First-principles data

With r²SCAN-L, we obtain for Ta2VCo3 (space group R-3m) (remark: doubtful: it includes the strain energy of another functional's geometry) a formation energy per atom of -0.24 eV/atom.

With PBEsol, we obtain for Rh4S3OCl4 (space group P3m1) (remark: doubtful: it includes the strain energy of another functional's geometry) a formation energy per atom of -0.61 eV/atom.

Calculations on orthorhombic Cu<sub>2</sub>In<sub>2</sub>B (space group No. 71) with HSE06 yield a formation energy per atom of 0.40 eV/atom.

With BLYP, we obtain for tetragonal HfZr<sub>2</sub>Au (space group No. 123) a formation energy per atom of -0.34 eV/atom.

Calculations on hexagonal titanium monoxide (TiO) (space group No. 187) with MACE-MPA-0 (machine-learned potential) yield a formation energy per atom of -2.45 eV/atom. Measurements on TiO (α) find a formation enthalpy of -519 kJ/mol (298 K).

Calculations on monoclinic Cu<sub>2</sub>CdGeSe<sub>3</sub>Te (space group No. 8) with LDA yield a formation energy per atom of -0.25 eV/atom.

Calculations on triclinic ScAsSSe<sub>3</sub> (space group No. 1) with AM05 yield a formation energy per atom of -0.56 eV/atom.

Calculations on LaCd2SnGe (space group I4mm) with r²SCAN-L yield a formation energy per atom of -0.38 eV/atom.